Calculated properties

formula & space group & functional & result \\
\hline
ordered InSb$_{0.5}$P$_{0.5}$ & I$\bar{4}$2d & r2SCAN, quasi-harmonic to first order & mean linear thermal expansion at 300 K by r2SCAN 5.6 10⁻⁶/K; mean linear thermal expansion from 300 to 1000 K by r2SCAN 6.1 10⁻⁶/K; mean Grüneisen parameter at 300 K by r2SCAN 0.70; thermal pressure coefficient at 300 K by r2SCAN 0.91 MPa/K \\
bismuth tungsten oxide (Bi$_{6}$WO$_{12}$) & R$\bar{3}$ & DFT-r2SCAN & magnetic moment 0.00 μB per atom \\